Simulation summary

## α-cristobalite SiO2(101) with 4.9 single Si-OH groups per nm², etch step (*NH)2(*O)SiF + HF(g) + NH3(g) → (*NH)(*O)SiF2···*NH2 + NH3(g) (HF adding across the Si-N back bond, with NH3 as the proton's relay; NH in place of two of the site's O neighbours), lateral cell area of 1.63 nm²
transition-state theory on ωB97M-V//r2SCAN+rVV10 with a CCSD(T) cluster correction results
remark: r2SCAN+rVV10 missed its lab check on barriers; a higher saddle may lie on the way; the products lie above the transition state; the saddle covers only a later part of the step
log10 of the rate constant of crossing the barrier in s⁻¹ (from the adsorbed state, 25 °C): 2.9
log10 of the rate constant of crossing the barrier in s⁻¹ (from the adsorbed state, 250 °C): 7.1
log10 of the rate constant of crossing the barrier in s⁻¹ (from the adsorbed state, 600 °C): 9.3

## Si(100)-2×1 slab with the dangling bond of every dimer atom saturated by one H, reaction Si-H* + Zr(NMe2)4 → Si-NMe2* + ZrH(NMe2)3 (ligand's swap with surface hydrogen), periodic cell with a 1.18 nm² cross section
transition-state theory on HSE06-D3(BJ)//r2SCAN+rVV10 with a ωB97M-V cluster correction results
remark: not checked against measurements; the products lie above the transition state
log10 of the rate constant of crossing the barrier in s⁻¹ (from the adsorbed state, 100 °C): 3.3
log10 of the rate constant of crossing the barrier in s⁻¹ (from the adsorbed state, 200 °C): 5.2
log10 of the rate constant of crossing the barrier in s⁻¹ (from the adsorbed state, 300 °C): 6.4
log10 of the rate constant of crossing the barrier in s⁻¹ (from the adsorbed state, 400 °C): 7.3

## bare alpha-Al2O3(0001), ligand transfer O* + COF2 → O-COF* + F*, which hands F to a top Al atom (originally bonded to 3 O), lateral cell area of 1.37 nm²
transition-state theory on HSE06-D3(BJ)//r2SCAN+rVV10 results
remark: not checked against measurements; a barrierless path may exist; a higher saddle may lie on the way; the saddle covers only a later part of the step
log10 of the rate constant of crossing the barrier in s⁻¹ (from the adsorbed state, 150 °C): 7.6
log10 of the rate constant of crossing the barrier in s⁻¹ (from the adsorbed state, 250 °C): 8.5
log10 of the rate constant of crossing the barrier in s⁻¹ (from the adsorbed state, 350 °C): 9.1

## beta-Si3N4 (0001) surface bearing 6.0 NH2 and 6.0 NH per nm², etch step (*N)2(*NH)SiF + HF(g) + H2O(g) → (*N)2SiF2···*NH2 + H2O(g) (HF adding across the Si-N back bond (to *NH), with H2O as the proton's relay), lateral cell area of 1.50 nm²
transition-state theory on rev-vdW-DF2//r2SCAN+rVV10 results
remark: r2SCAN+rVV10 missed its lab check on barriers; a lower path may exist
log10 of the rate constant of crossing the barrier in s⁻¹ (from the adsorbed state, 25 °C): -9.9
log10 of the rate constant of crossing the barrier in s⁻¹ (from the adsorbed state, 250 °C): -0.4
log10 of the rate constant of crossing the barrier in s⁻¹ (from the adsorbed state, 600 °C): 4.7

## adsorbate-free Co(0001), reaction W(CO)6 → W(CO)5* + CO* (dissociative adsorption), 0.84 nm² slab cell
transition-state theory on rev-vdW-DF2//r2SCAN+rVV10 results
remark: r2SCAN+rVV10 missed its lab check on barriers; a barrierless path may exist; a higher saddle may lie on the way
log10 of the rate constant of crossing the barrier in s⁻¹ (from the adsorbed state, 100 °C): -20.1
log10 of the rate constant of crossing the barrier in s⁻¹ (from the adsorbed state, 200 °C): -13.0
log10 of the rate constant of crossing the barrier in s⁻¹ (from the adsorbed state, 300 °C): -8.3
log10 of the rate constant of crossing the barrier in s⁻¹ (from the adsorbed state, 400 °C): -5.0

## clean GaAs(111)B-(2×2) surface, reaction PH2C(CH3)3(g) → PHC(CH3)3* + H* (dissociative adsorption) at two atoms of one trimer (bare As and bare As), 1.66 nm² slab cell
transition-state theory on rev-vdW-DF2//r2SCAN+rVV10 results
remark: r2SCAN+rVV10 missed its lab check on barriers
log10 of the rate constant of crossing the barrier in s⁻¹ (from the adsorbed state, 400 °C): -2.2
log10 of the rate constant of crossing the barrier in s⁻¹ (from the adsorbed state, 550 °C): 0.6
log10 of the rate constant of crossing the barrier in s⁻¹ (from the adsorbed state, 700 °C): 2.5

## clean TiN(111), Ti-terminated, etch step CF4(g) → CF3 (on 3 Ti) + F (on 3 Ti) (CF4 breaking its C-F bond), lateral cell area of 0.93 nm²
transition-state theory on rev-vdW-DF2//r2SCAN+rVV10 results
remark: not checked against measurements; its electronic state is in doubt; r2SCAN+rVV10's magnetism here may be an artefact
log10 of the rate constant of crossing the barrier in s⁻¹ (from the adsorbed state, 25 °C): 4.6

## clean Si0.75Ge0.25(001)-(2×1) strained to Si (−1.0%), reaction Se (adatom) + Si (top layer) → Se (top layer) + Si (adatom) (an adatom's exchange into the top layer), 2.36 nm² slab cell
transition-state theory on r2SCAN+rVV10 results
remark: not checked against measurements; a bare dimer is flat rather than buckled in some state; one random arrangement of the alloy
log10 of the rate constant of crossing the barrier in s⁻¹ (400 °C): 0.5
log10 of the rate constant of crossing the barrier in s⁻¹ (600 °C): 3.4
log10 of the rate constant of crossing the barrier in s⁻¹ (800 °C): 5.2
log10 of the rate constant of crossing the barrier in s⁻¹ (1000 °C): 6.4